| Compound | Case | Theory | Remark | Activation energy for diffusion [eV] |
|---|---|---|---|---|
| one argon atom introduced into the amorphous WN structure | mean across simulation boxes, uncorrected for zero-point motion | RPBE on rescaled r2SCAN geometries | not checked against measurements; a most stable site has a host atom moved to another place, and a lower one may have been missed; leaves out a cell with no converged saddle; for H in metallic glasses such barriers are mostly above the measured ones; a learned potential made the glass | 4.45 |
| one fluorine atom introduced into the amorphous Ti₃₅Al₁₅N₅₀ structure | single cell, highest barrier point of the minimum-energy percolating path, neighbor list Al 1.82, Ti 2.06, 2.26, 2.30, 2.49, 2.60 Å, no zero-point correction | PBEsol on rescaled r2SCAN geometries | not checked against measurements; a most stable site has a host atom moved to another place, and a lower one may have been missed; for H in metallic glasses such barriers are mostly above the measured ones; a learned potential made the glass | 3.38 |
| one chlorine atom introduced into the amorphous TaC structure | mean across simulation boxes, uncorrected for zero-point motion | RPBE on rescaled r2SCAN geometries | not checked against measurements; a site's energy may be too low, if the glass itself settled; a most stable site has a host atom moved to another place, and a lower one may have been missed; an unconverged hop may be higher; leaves out a cell with no converged saddle; for H in metallic glasses such barriers are mostly above the measured ones; a learned potential made the glass | 3.74 |
| one carbon atom introduced into the amorphous Ti₃₅Al₁₅N₅₀ structure | single cell, highest saddle of the easiest percolating path, neighbours N 1.90, Ti 1.94, Ti 2.15, Ti 2.19 Å, no ZPE | PBEsol on rescaled r2SCAN geometries | not checked against measurements; the glass itself settled at a site, which makes this unsure; for H in metallic glasses such barriers are mostly above the measured ones; a learned potential made the glass | 3.20 |
| an extra He atom in amorphous Ta2N | in one cell, at the highest saddle of the easiest endless path, with nearby atoms Ta 1.82, Ta 2.05, Ta 2.19 Å away, without zero-point energy | PBEsol on rescaled r2SCAN geometries | not checked against measurements; a most stable site has a host atom moved to another place, and a lower one may have been missed; one hop may have a higher saddle; for H in metallic glasses such barriers are mostly above the measured ones; a learned potential made the glass | 2.58 |
| one fluorine atom introduced into the amorphous TiN structure | in one cell, at the highest saddle of the easiest endless path, with nearby atoms Ti 2.03, Ti 2.03, Ti 2.09, N 2.23 Å away, without zero-point energy | DFT-r2SCAN | not checked against measurements; the glass itself settled at a site, which makes this unsure; a most stable site has a host atom moved to another place, and a lower one may have been missed; for H in metallic glasses such barriers are mostly above the measured ones; a learned potential made the glass | 3.29 |
| one oxygen atom introduced into the amorphous W₄N structure | ZPE-uncorrected, 1.91, 1.99 and 2.04 Å from nearby tungsten atoms, at the highest TS of one cell's lowest-barrier percolating path | DFT-r2SCAN | not checked against measurements; a most stable site has a host atom moved to another place, and a lower one may have been missed; for H in metallic glasses such barriers are mostly above the measured ones; a learned potential made the glass | 2.47 |
| an extra O atom in amorphous Ta50Si20N30 | in one cell, at the highest saddle of the easiest endless path, with nearby atoms Ta 2.02, Ta 2.17, Ta 2.27 Å away, without zero-point energy | PBEsol on rescaled r2SCAN geometries | not checked against measurements; a site's energy may be too low, if the glass itself settled; a most stable site has a host atom moved to another place, and a lower one may have been missed; for H in metallic glasses such barriers are mostly above the measured ones; a learned potential made the glass | 2.24 |